Calculated properties

- conversion of 5 TiF4 and 13 SiH3CH3 gas molecules into one formula unit of solid Ti5Si3 plus 10 SiH2F2, 3 H2 and 13 CH4 in the gas phase: optB88-vdW//rev-vdW-DF2 (remark: this method missed its lab check, putting depositions too far uphill) electronic reaction energy -5.38 eV, reaction free energy with each gas at 1 bar (200 °C) -8.23 eV, reaction free energy with each gas at 1 bar (300 °C) -8.96 eV, reaction free energy with each gas at 1 bar (400 °C) -9.69 eV